At the LDA level, the (011) surface of Hf3SnN in Cmcm shows a work function of 3.90 eV.
According to PBEsol, the Heusler Ni₂ZrGa(311) surface in Fm3̄m, No. 225 (no spin) has a work function of 4.25 eV.
According to r2SCAN, the pyrochlore Tl₂Pt₂O₇(111) surface (remark: may be polar) has a surface energy of 1.56 J/m2.
According to r2SCAN, the (11-24) surface of NiAs-type AlP in P63/mmc has an ionization energy of 5.02 eV.
At the r2SCAN level, the (100) surface of InF3 in Cmcm shows a surface energy of 0.54 J/m2.
At the r2SCAN level, the Zr₃BiN(310) surface in Pm3̄m, No. 221 (remark: perhaps lowered by a distortion) shows a surface energy of 0.99 J/m2.
At the r2SCANh level, Ga₃₅BN₃₆ in P3m1, No. 156 shows a volume of 11.1 Å³/atom.
At the PBEsol level, the BaAl₃Si(110) surface in I4mm, No. 107 shows a work function of 3.50 eV.